First-principles data

With r2SCAN+rVV10, we obtain for PrMg5Sb4 in P-3m1 an E_f of -0.65 eV per atom.